With r2SCAN, we obtain for AgAuCu (I4mm, no. 107) (at 16 GPa) a volume of 14.1 Å³/atom.
With PET-OMat-S (machine-learned potential), we obtain for AlSc₃ (P6₃/mmc, no. 194) a formation energy of -0.27 eV/atom.